Calculated properties

| Formula | System | Functional | Remark | V 3d weight in the hole orbital created by vertical ionization [%] | Cl 3p weight in the hole orbital created by vertical ionization [%] | RMS radius of the orbital vacated by vertical ionization [Å] |
|---|---|---|---|---|---|---|
| gaseous VCl3(NEt2) | name: trichloro(diethylamido)vanadium | ωB97M-V//ωB97X-D3(BJ) | spin-contaminated | 75 | 20 | 1.3 |